Calculated properties

Formula; Symmetry; System; Method; Remark; Thermopower at 600 K for a doping level of 1e+18 cm⁻³ [μV K⁻¹]; Thermopower at 600 K for a doping level of 1e+19 cm⁻³ [μV K⁻¹]; Thermopower at 600 K for a doping level of 1e+20 cm⁻³ [μV K⁻¹]; Thermopower at 600 K for a doping level of 1e+21 cm⁻³ [μV K⁻¹]
Ca3BN3; P4/mmm; positive charge carriers (holes); r2SCAN+SOC; The undoped crystal's own electrons and holes change the coefficient by 10 μV/K or more up to 10¹⁸ per cm³ at 900 K, and the second set's often at heavier doping and lower temperature too. Those values hang on the gap, and on giving electrons and holes the same relaxation time. r2SCAN usually makes a gap too narrow. HSE06 gives these bands a gap of 1.32 eV; 662; 465; 267; 81
cubic antiperovskite Ba3SnO; -; n-type carriers; HSE06+SOC; -; 16; -21; -104; -67